DFT results

compound, functional, "O–P distance in the transition state, breaking bond [Å]", "magnitude of the imaginary vibrational wavenumber at the saddle point, slab kept rigid [cm⁻¹]", Bader charge on the adsorbate in the transition state (net) [e], "ZPE correction to Ea,fwd [eV]"
dissociation of adsorbed PO into adsorbed O and P on Ru(10-15), rev-vdW-DF2, 2.25, 197, -0.77, -0.03
dissociation of adsorbed PO into adsorbed O and P on Ir(211), rev-vdW-DF2, 2.08, 216, -0.36, -0.03
cleavage of surface-bound PO into adsorbed O and P atoms on the Al-terminated (110) facet of γ-TiAl, rev-vdW-DF2, 1.93, 206, -2.27, -0.02
"PO_ads → O_ads + P_ads on RhAl(110), Al/Rh-terminated", rev-vdW-DF2, 2.09, 192, -1.20, -0.04
elementary step POF3* + * → PF3* + O* on Mo(110), rev-vdW-DF2, 1.81, 82, -1.26, -0.01
elementary step PF2O* + * → PF2* + O* on Pt(111), rev-vdW-DF2, 2.24, 198, -0.29, -0.06